Formula, Space group, Case, Theory, Result
Np2S5, No. 137, -, PET-OMat-S (machine-learned potential), minimum optical phonon frequency ω_min at the Γ point (imaginary modes negative) 42.53 1/cm
WHf3Si2C6, No. 156, -, HSE06, calculated bandgap 0.00 eV
delafossite CoPdO2, -, -, PBEsol, volume per atom 10.1 Å³/atom
AlInCu2S2Se2, No. 1, at 6 GPa, HSE06, a 5.431 Å; cell length b 5.433 Å; cell parameter along the c axis 6.623 Å; density ρ 5.106 g/cm^3; avg. NN distance rNN 2.289 Å; minimum first-shell distance around Al 2.226 Å